Simulation summary

tetragonal Pt-Cd compound Pt3Cd (space group P4/mmm, no. 123) / BEEF-vdW / softest optical mode frequency at q = 0 (negative if unstable): 64.54 cm⁻¹
cubic Pd-Li compound Pd7Li (space group Fm-3m, no. 225) / r²SCAN / softest optical mode frequency at q = 0 (negative if unstable): 93.39 cm⁻¹
ScTiP2 (space group I41/amd) / GGA-PBEsol / softest optical mode frequency at q = 0 (negative if unstable): 145.1 cm⁻¹ / ρab (phonon-limited, 300 K): 28.22 micro-ohm cm / c-axis electron-phonon resistivity at 300 K: 41.87 micro-ohm cm / λep: 0.386 / 300 K electron mean free path: 4.984 nm
La2PtGe3 (space group Imm2), on the lattice of La2PtSi3 / GGA-PBEsol / softest optical mode frequency at q = 0 (negative if unstable): 14.75 cm⁻¹
orthorhombic Ti-Cu-Zn-In compound TiCuZnIn (space group Pmmm, no. 47) / GGA-PBEsol / softest optical mode frequency at q = 0 (negative if unstable): 79.49 cm⁻¹
trigonal Cd5ZnSe3Te3 (space group P3m1, no. 156) / PET-MAD-S 1.6+D3(BJ) (machine-learned potential) / softest optical mode frequency at q = 0 (negative if unstable): 18.16 cm⁻¹ / direction-averaged lattice contribution to the thermal conductivity at 300 K: 3.031 W/m·K / κL (⊥ c, 300 K): 3.079 W/m·K / c-axis lattice thermal conductivity at 300 K: 2.933 W/m·K / mean phonon thermal conductivity κph at 300 K, excluding phonon-isotope scattering: 3.075 W/m·K
blue gold (AuIn2), +1.5% uniaxial strain along [110] / optB88-vdW / softest optical mode frequency at q = 0 (negative if unstable): 105.1 cm⁻¹
tetragonal Ta-V-Pt compound Ta2VPt (space group P4/mmm, no. 123) / GGA-PBEsol / softest optical mode frequency at q = 0 (negative if unstable): 106.0 cm⁻¹
tetragonal lanthanum zirconium niobium oxide LaZr2NbO8 (space group I-4, no. 82) / SevenNet-0+D3(BJ) (machine-learned potential) / softest optical mode frequency at q = 0 (negative if unstable): 79.67 cm⁻¹
rhombohedral Sr-Pt-Pd compound Sr2PtPd3 (space group R-3m, no. 166), +1.6% biaxial strain in the (10-10) plane, other dimensions held / r²SCAN / softest optical mode frequency at q = 0 (negative if unstable): 76.23 cm⁻¹
MgZn2Se3 (space group Cmc21) / SevenNet-l3i5 (machine-learned potential) / softest optical mode frequency at q = 0 (negative if unstable): 48.74 cm⁻¹
trigonal ordered Mg0.25Zn0.75Se0.5Te0.5 (space group P3m1, no. 156), at 8 GPa / r²SCAN / softest optical mode frequency at q = 0 (negative if unstable): 14.00 cm⁻¹
trigonal BeHg5Se4Te2 (space group P3m1, no. 156) / r²SCAN / softest optical mode frequency at q = 0 (negative if unstable): 12.53 cm⁻¹
tetragonal lead aluminum niobium oxide Pb2AlNbO6 (space group P4/mmm, no. 123) / GGA-PBEsol / softest optical mode frequency at q = 0 (negative if unstable): -87.73 cm⁻¹
In3AlP3Bi (space group R3m) / GGA-PBEsol / softest optical mode frequency at q = 0 (negative if unstable): 43.36 cm⁻¹ / direction-averaged lattice contribution to the thermal conductivity at 300 K: 8.526 W/m·K / κL (⊥ c, 300 K): 7.809 W/m·K / c-axis lattice thermal conductivity at 300 K: 9.961 W/m·K / mean phonon thermal conductivity κph at 300 K, excluding phonon-isotope scattering: 8.539 W/m·K
trigonal gallium aluminum nitride Ga5AlN6 (space group P3m1, no. 156) / GGA-PBEsol / softest optical mode frequency at q = 0 (negative if unstable): 75.91 cm⁻¹ / mean electronic dielectric constant ε∞: 5.721 / orientationally averaged refractive index in the long-wavelength limit: 2.392 / ne − no: -0.007
Be2CuInTe4 (space group I-42m) / GGA-PBEsol / softest optical mode frequency at q = 0 (negative if unstable): 66.92 cm⁻¹
orthorhombic Ti-Ir compound Ti3Ir (space group Immm, no. 71) / GGA-PBEsol / softest optical mode frequency at q = 0 (negative if unstable): 148.3 cm⁻¹
B8 aluminum arsenide, +2.4% biaxial strain in the (0001) plane / LDA / softest optical mode frequency at q = 0 (negative if unstable): 159.1 cm⁻¹
trigonal copper gallium sulfide Cu2Ga2S5 (space group P-3m1, no. 164), on the lattice of Mn2Ga2S5 / rVV10 / softest optical mode frequency at q = 0 (negative if unstable): -86.34 cm⁻¹
tetragonal Ti-Rh-Ni compound Ti2RhNi (space group P4/mmm, no. 123), on the lattice of Sc2RhNi / r²SCAN / softest optical mode frequency at q = 0 (negative if unstable): 15.00 cm⁻¹
monoclinic ClBr (space group P21/c, no. 14) / HSE06+D3 / softest optical mode frequency at q = 0 (negative if unstable): 19.85 cm⁻¹
tetragonal potassium cadmium indium selenide KCd2InSe4 (space group I-42m, no. 121) / HSE (remark: doubtful: it relaxed to a cell whose proportions differ from the given one's by over 8%) / softest optical mode frequency at q = 0 (negative if unstable): 41.13 cm⁻¹
monoclinic lithium manganese(III) oxide / HSE (remark: not the ground state) / softest optical mode frequency at q = 0 (negative if unstable): 86.90 cm⁻¹
full-Heusler HfPd2In / HISS / softest optical mode frequency at q = 0 (negative if unstable): 85.32 cm⁻¹
Y2AlSi2 (space group Immm), -0.5% biaxial strain in the (001) plane / HISS / softest optical mode frequency at q = 0 (negative if unstable): 160.4 cm⁻¹
orthorhombic Pt-Ag compound Pt5Ag (space group Cmmm, no. 65) / HSE / softest optical mode frequency at q = 0 (negative if unstable): 95.58 cm⁻¹
tetragonal AgBiOSe (space group P4/nmm, no. 129), -1.5% biaxial strain in the (110) plane / SevenNet-l3i5+D3(BJ) (machine-learned potential) / softest optical mode frequency at q = 0 (negative if unstable): 32.86 cm⁻¹
MgHfO3 (space group R3c) / GGA-PBEsol / softest optical mode frequency at q = 0 (negative if unstable): 155.4 cm⁻¹ / mean electronic dielectric constant ε∞: 4.169 / orientationally averaged refractive index in the long-wavelength limit: 2.042 / ne − no: -0.029
alpha-AuO2F6, at 1 GPa / HSE06+D3(BJ) / softest optical mode frequency at q = 0 (negative if unstable): 67.19 cm⁻¹
AlBN2 (space group P3m1), at 10 GPa / r²SCAN / softest optical mode frequency at q = 0 (negative if unstable): 318.1 cm⁻¹ / direction-averaged lattice contribution to the thermal conductivity at 300 K: 48.24 W/m·K / κL (⊥ c, 300 K): 42.09 W/m·K / c-axis lattice thermal conductivity at 300 K: 60.53 W/m·K / mean phonon thermal conductivity κph at 300 K, excluding phonon-isotope scattering: 48.83 W/m·K
tetragonal strontium hafnium platinum arsenide SrHfPtAs2 (space group I-4m2, no. 119) / HSE / softest optical mode frequency at q = 0 (negative if unstable): 38.73 cm⁻¹